compound	space group	method	result
orthorhombic KSb3O4Cl2	Amm2	r2SCAN meta-GGA	electron density of states mass 1.6 m_e; effective density of conduction states at 300 K 5.2e+19 per cm³; distance to the next conduction band 0.84 eV; hole mass 1.7 m_e; hole density of states mass 3.0 m_e; effective density of valence states at 300 K 1.3e+20 per cm³
tetragonal intermetallic Ti5Co4Au	P4/mmm	r2SCAN meta-GGA	states at Fermi level with spin-orbit coupling 0.65 per eV per atom